DFT results

3C-SiC, manganese diffusing interstitially, +2 charge state, unpaired electrons: 5 | CCSD(T) embedded in RPA+ (remark: The region's orbitals weren't clearly set apart from the rest in both structures, so the two regions may not be alike; this method missed its lab check) | migration energy for three-dimensional diffusion 2.72 eV